crystal & system & method & remark & harmonic frequency ω [cm⁻¹] \\
\hline
Q³ α-cristobalite SiO$_{2}$(101) surface (4.9 SiOH nm⁻²) & band of the Hf-O stretch of OH bonded to Hf (mixed with the antisymmetric Hf-O stretch of O bonded to two Hf; one mode per cell) at the reacting site after the step Hf-O-H* + HfCl4 → Hf-O-HfCl3* + HCl (earlier: HfCl4 binds at O-H and loses Cl as HCl, then H2O replaces the grafted group's Cl with OH, releasing HCl (three times)), cell area 1.6 nm² & rev-vdW-DF2 & such values missed their lab check in r2SCAN+rVV10; the product may have lower forms; less sure, as it couples to atoms that were held & 624 \\